Calculated properties

Q: What does DFT-r2SCAN give for a (210) slab of CuMg23Cd7GaO32 [P1] (remark: may be polar)?
A: The surface energy γ is 1.21 J m-2.

Q: What does r2SCAN+rVV10 give for In32GeBi30Te [P4mm]?
A: The bulk modulus B0 is 36 GPa.